Crystal  Symmetry  Theory  Result
BaSr2Zn6  P6/mmm  r2SCAN meta-GGA  worst-axis ρ0λ 13.7 ×10⁻¹⁶ Ω m²
SrRuAl4  Pmma  r2SCAN meta-GGA  unscreened Drude ħω_p 4.08 eV; minimum Drude plasma frequency over polarization directions 2.32 eV; lowest plasmon energy ħω_pl 14.44 eV; opaque-surface solar absorptance α_sol 48 %; VLT (10 nm film) 25 %; bandwidth of hyperbolic dispersion 0.00 eV
Pd7GeP2  I4/mmm  r2SCAN meta-GGA  real permittivity ε′ at 633 nm -5.8; imaginary part of the relative permittivity at 633 nm 20
Fe2VTe3  P21/m  r²SCAN+rVV10  Fe 3d projected DOS at the Fermi level (states/eV per Fe atom) 0.28; V 3d projected DOS at the Fermi level (states/eV per V atom) 0.26; Te 5s projected DOS at the Fermi level (states/eV per Te atom) 0.001; Te 5p projected DOS at the Fermi level (states/eV per Te atom) 0.069
CuAg14Ge  Amm2  r2SCAN meta-GGA  closest Cu–Ag contact distance 2.82 Å; closest Ag–Ge contact distance 2.83 Å; nearest-neighbour spacing d(Ag–Ag) 2.86 Å
Cd2ZnPuO6  R3  r²SCAN shifted to the HSE06 gap  calculated absorption onset energy minus bandgap 0.03 eV; direct absorption onset at α = 10 μm⁻¹ 3.57 eV; direct-transition absorption coefficient α(589 nm) 0.00 per μm; theoretical maximum power conversion efficiency of a 0.5 μm thick solar cell from direct absorption 7.3 %
Ca3Pd2P4  C2/m  r2SCAN meta-GGA  stiffness coefficient c44 47.2 GPa; stiffness coefficient c55 64.0 GPa; stiffness coefficient c66 42.4 GPa; stiffness coefficient c15 -17.8 GPa; stiffness coefficient c25 -22.7 GPa; stiffness coefficient c35 -27.8 GPa
MgAuZn  P63/mmc  r2SCAN meta-GGA  abs(CQ) for Zn 18.5 MHz; highest Zn NQR frequency 5.55 MHz
CaFeAuP  P4/nmm  r2SCAN meta-GGA  Fe 3d electron count per atom (filled states) 6.9; EF-referenced center of mass of the occupied Fe 3d partial DOS -2.94 eV; Au 5d electron count per atom (filled states) 9.8; EF-referenced center of mass of the occupied Au 5d partial DOS -4.74 eV; P 3p electron count per atom (filled states) 4.3; EF-referenced center of mass of the occupied P 3p partial DOS -4.15 eV
Y2Sc2Si2C  I4/mmm  r2SCAN meta-GGA  Y 4d projected DOS at the Fermi level (states/eV per Y atom) 0.12; Sc 3d projected DOS at the Fermi level (states/eV per Sc atom) 0.054; Si 3p projected DOS at the Fermi level (states/eV per Si atom) 0.021; C 2p projected DOS at the Fermi level (states/eV per C atom) 0.016
Hf3Ni2Si3  Cmcm  r2SCAN meta-GGA  N(EF) with SOC 0.41 per eV per atom; E_coh (SOC) 6.05 eV per atom
WRh2Pt2  C2/m  r2SCAN meta-GGA  N(EF) with SOC 1.03 per eV per atom; E_coh (SOC) 5.90 eV per atom